{"formula": "atomic C adsorbed on Sc/Si-terminated ScSi(010) (axes c < a < b)", "xc": "r²SCAN+rVV10//rev-vdW-DF2", "remark": "the same calculation in rev-vdW-DF2 missed its lab check", "E_f (vs. CH₄(g), H₂(g)) [eV]": 2.45}
{"formula": "fluorine interstitial (F_i) in a-In-Ga-Zn-O with In:Ga:Zn = 1:1:2", "case": "fluoride site at q = -1, bond lengths F–Ga 2.05 Å and F–In 2.15 Å, E_F at the CBM, referenced to ½F₂", "xc": "HSE06", "remark": "a learned potential made the glass; not checked against measurements; one site in one model", "defect formation energy E^f[X^q] for q = -1 [eV]": -2.76}
{"formula": "Al(hfac)(CH3) adsorbed on Ru(0001)", "case": "hfac: hexafluoroacetylacetonate", "xc": "rev-vdW-DF2", "remark": "this method missed its lab check", "ΔE_form, energy zero set by solid Al and CH₄, H₂O, HF and H₂ gases [eV]": 5.57}
{"formula": "one extra H2O molecule (intact or dissociated into two OH groups) in amorphous In-Ga-Zn-O (In:Ga:Zn = 10:1:1)", "case": "at a site beside a void where it rests at charge 0 as two hydroxyls, with O bonded to Zn at 2.11 Å, In at 2.16 Å, In at 2.26 Å, and O bonded to Zn at 2.10 Å, In at 2.14 Å, In at 2.39 Å, Fermi level at the conduction band minimum, against water vapour", "xc": "HISS", "remark": "a learned potential made the glass; not checked against measurements, and a related check on crystals missed; without dispersion; one site in one model", "defect formation energy E^f[X^q] for q = 0 [eV]": -1.13}